Calculated properties

## pristine (100) surface of TiN, H2 adsorbed on a full inhibitor layer of trichloro(propyl)silane (bound by Si(nPr)Cl3 → SiC3H7Cl2* + Cl*; 1.7 per nm²), 1.78 nm² cell
transition-state theory on optB88-vdW//r2SCAN+rVV10 results
remark: r2SCAN+rVV10 missed its lab check on layers' densities and losses
Arrhenius activation energy of molecular desorption at 250 °C: 0.18 eV
log10(k_des/s⁻¹) for molecular desorption at 150 °C: 12.5
log10(k_des/s⁻¹) for molecular desorption at 250 °C: 12.9

## amorphous SiO2 surface with an OH density of 4.1 nm⁻², bis(ethylcyclopentadienyl)ruthenium adsorbed on a full inhibitor layer of (tert-butyl)(dimethylamino)dimethylsilane (bound by SiMe2(tBu)(NMe2) + H* → SiC6H15* + C2H7N; 2.1 per nm²), 1.45 nm² cell
transition-state theory on ωB97M-V//r2SCAN+rVV10 results
remark: not checked against measurements; one patch of a glass that a learned potential made; the slab has a lower form; with estimated vibrations
Arrhenius activation energy of molecular desorption at 250 °C: 0.83 eV
log10(k_des/s⁻¹) for molecular desorption at 150 °C: 8.3
log10(k_des/s⁻¹) for molecular desorption at 250 °C: 10.2
log10(k_des/s⁻¹) for molecular desorption at 350 °C: 11.5